DFT results

Zn$_2$Sr$_4$N$_2$AsP (Pm) was studied in PBEsol, where its compression modulus equals 58 GPa.
Within HISS, a neutral Te vacancy defect in scandium monotelluride (P4/nmm) (periodic cell with 32 atoms) is found to have an electronic DOS in a window of about ±0.4 eV centered on the Fermi energy of 0.484 states/eV per atom.
the Zn$_2$CdSe$_3$ (11$\bar{2}$0) surface (P3m1) (slab thickness = 8.2 Å) was studied in PBEsol, where its conduction band minimum below the vacuum level equals 4.1 eV.
Within HSE06, C replacing Si (7-fold site) in Al$_2$Fe$_3$Si$_3$ (P$\bar{1}$) (x_C = 4.17%) is found to have a lattice parameter a of 4.507 Å, a b of 6.247 Å, a unit cell dimension c of 7.338 Å, a mean dopant–neighbour distance over the 7 closest atoms of 2.275 Å and a relative change in volume per atom of -0.797 %.
Within PBEsol, the In$_2$GeTe (110) surface (I$\bar{4}$2d) (slab thickness = 9.0 Å) is found to have a VBM depth below vacuum of 4.6 eV.
WMo$_7$Nb$_2$Ta (Cm) was studied in PBEsol, where its electronic DOS in a window of about ±0.4 eV centered on the Fermi energy equals 0.522 states/eV per atom and its mixing enthalpy with respect to C2/m TaNb$_2$W$_8$ and C2/m TaNb$_2$Mo$_8$ equals -0.762 meV/atom.
Re substituting for Mo (site 3 of 4) in WMo4S8Se2 (Cm) (1 in 12) was studied in HSE06+D3(BJ) (remark: doubtful: the moment doesn't fit the electron count, so bands are partly filled on this k-mesh), where its calculated HOMO-LUMO energy gap ΔE$_{HL}$ equals 0.000 eV, its total spin moment m$_s$ of the cell equals 0.778 Bohr magnetons and its largest on-site spin moment equals 0.224 Bohr magnetons.
Within r2SCAN, Pd$_3$Pt$_4$Ru (I4/mmm) is found to have a calculated electronic band gap of 0.0 eV.
the alpha-rhombohedral boron (10$\bar{1}$1) surface (slab thickness = 4.0 Å) was studied in r2SCAN, where its E$_{surf}$ equals 2.4 J/m².
Within r2SCAN, a neutral Ti vacancy defect (12-fold site) in CoTi$_6$S$_2$ (P31m) (periodic cell with 27 atoms) is found to have an average outward breathing displacement of the defect's nearest neighbours of -0.065 Å and a largest host-atom relaxation distance of 0.275 Å.
AlB2-type yttrium diboride was studied in PBEsol, where its lattice parameter a equals 3.274 Å, its unit cell dimension c equals 3.821 Å, its crystallographic density D$_x$ equals 5.174 g/cm3, its mean distance to the closest neighbouring atom equals 2.156 Å and its average bond length from Y to its 12 closest atoms equals 2.688 Å. When YB2 (P6/mmm) is measured, a = 3.298 Å (AlB2 type) and the density is 5.07 g/cm³ (AlB2 type, calculated from lattice constants, X-ray density).
Within LDA, neutral Se on the S site (site 3 of 5) in Ga$_8$Se$_3$S$_5$ (P3m1) (48-atom supercell, elemental reference states) (remark: doubtful: it includes the strain energy of another functional's geometry) is found to have an E$_f$ of 0.3 eV.
Within LDA, Ag replacing Pt in In$_3$Pt$_2$ (P$\bar{3}$m1) (x_Ag = 5.56%) is found to have an electronic DOS in a window of about ±0.4 eV centered on the Fermi energy of 0.258 states/eV per atom.
Within PBEsol, a sheet of Pb$_2$STe (remark: doubtful: it relaxed to a cell whose proportions differ from the given one's by over 8%) is found to have a directionally averaged hole effective mass (harmonic mean) of 0.294 m0.
Within PBEsol, a (11-20) film of AlB2 (about 8 Å thick) is found to have a work function of 4.9 eV.
the Sn$_6$Ru$_4$Sc (100) surface (I$\bar{4}$2m) (slab thickness = 10.2 Å) was studied in HSE06, where its work function equals 4.3 eV.
Ir replacing Zn in zinc aluminate spinel (substitution level 1/8) was studied in PBEsol (remark: doubtful), where its calculated maximum gap around the Fermi energy equals 1.436 eV.
the PdPt$_3$W$_2$ (110) surface (Pmm2) (slab thickness = 4.5 Å) was studied in PET-OMAD-S (machine-learned potential), where its E$_{surf}$ equals 2.1 J/m².
BaCaPtAl (R3m) was studied in r2SCAN, where its lattice parameter a equals 4.357 Å and its unit cell dimension c equals 24.65 Å.
Within PBEsol, Cd replacing Fe (next to 8 Fe) in D03-ordered triiron aluminide (substitution level 1/24) is found to have a substitution energy of 1.8 eV.
A neutral Zn vacancy defect (site 1 of 4) in Zn$_2$HgSeTe$_2$ (Pm) (periodic cell with 24 atoms) was studied in r2SCAN, where its calculated maximum gap around the Fermi energy equals 0.837 eV and its calculated HOMO-LUMO energy gap ΔE$_{HL}$ equals 0.000 eV.
RhAgCuI$_6$ (R3) was studied in HSE06+D3(BJ), where its calculated electronic band gap equals 0.0 eV.
the Rh$_3$Sr$_2$Sb$_4$ (001) surface (Fmmm) (slab thickness = 6.6 Å) was studied in r2SCAN, where its work function equals 3.7 eV.
Within PBEsol+DMFT, RhLaP (P6$_3$/mmc) is found to have a largest local d moment surviving at long times in the paramagnet of 0.081 Bohr magnetons, a max. d-shell μ$_{inst}$ of 1.181 Bohr magnetons and a quasiparticle mass renormalisation of 1.076.